Crystal & Symmetry & System & Theory & Remark & Work function [eV] \\
\hline
(100) SrRh$_{2}$Sn$_{2}$ surface & I4/mmm & 8.8 Å film & r2SCAN meta-GGA & - & 3.87 \\
(110) CoCuAl$_{2}$ surface & Fm-3m & 8.2 Å film & MVS & - & 4.76 \\
Sr2Sb2Te & - & (101) film, about 12 Å thick (on the ordered crystal's own axes), with Nb for the outermost Sb & HSEsol+SOC & doubtful: this k-mesh is coarse for a metal & 2.63 \\
(10-11) Ni$_{3}$Sn$_{2}$ surface & R-3m & 17.6 Å film & HISS & - & 4.57 \\
(010) Ba$_{6}$NO$_{3}$F$_{2}$ surface & C2/m & 17.6 Å film & r2SCAN+D3(BJ)-ATM & - & 2.34 \\
(010) BaAg$_{5}$Ga$_{2}$ surface & Immm & 11.3 Å film & DFT (PBEsol) & - & 3.71 \\
Ti2Al & - & (010) film, about 9 Å thick & HISS & - & 4.53 \\
Y$_{2}$CuTe & - & slab cut parallel to the (010) plane, about 11 Å thick (on the ordered crystal's own axes), with S for the outermost Te & PBEsol+SOC & - & 3.01 \\
HfZrZn4 & - & (100) film, about 8 Å thick ({11-20} on the underlying hexagonal axes), with Hg for the outermost Zn & optB88-vdW & - & 4.17 \\
(100) BaCuSi surface & P4/nmm & 6.2 Å film & HSE12+SOC & doubtful & 2.19 \\
Pt$_{2}$Pd$_{2}$Sn & - & slab cut parallel to the (100) plane, about 9 Å thick ({100} on the underlying tetragonal axes), with Cu for the outermost Pd & BEEF-vdW & - & 4.95 \\
(100) Hf$_{5}$C$_{4}$N surface & I4/m & 10.9 Å film & r2SCAN meta-GGA & - & 3.42 \\